Simulation summary

At the transition-state theory on optB88-vdW//r²SCAN+rVV10 (no better than guessing on published processes) level, the initial uptake of MoO2Cl2 after the inhibitor benzotriazole (100 Pa; a full layer wherever it stays) on bare Mo(110) versus amorphous SiO2 with 4.1 OH per nm² (precursor at 10 Pa) (remark: r2SCAN+rVV10 missed its lab check on sticking probabilities; first steps on ideal surfaces, not a film's selectivity; one patch of a glass that a learned potential made; the slab has a lower form; this approach missed its lab check on selectivity; uptake on Mo(110) may be too high; uptake on SiO2 may be too low) shows a log10 of the ratio of the uptake rate on Mo(110) to that on SiO2 at 250 °C of 6.1 and a log10 of the ratio of the uptake rate on Mo(110) to that on SiO2 at 400 °C of 5.7.